Simulation summary

With LAK, we obtain for CaP2Zn2 (space group P-3m1) an energy of formation of -0.85 eV per atom.
With r2SCAN+rVV10, we obtain for InS2Ta (space group P6_3/mmc) an energy of formation of -0.98 eV per atom.